PBEsol+DMFT run on PtNi2Co3 in P4/mmm finished: largest paramagnetic-state d-shell local moment at long times = 1.393 μB, largest equal-time local magnetic moment of any d shell = 1.801 μB, quasi-particle mass in units of the bare band mass = 3.168
PBEsol+DMFT run on L10 PtPd finished: largest paramagnetic-state d-shell local moment at long times = 0.088 μB, largest equal-time local magnetic moment of any d shell = 0.770 μB, quasi-particle mass in units of the bare band mass = 1.069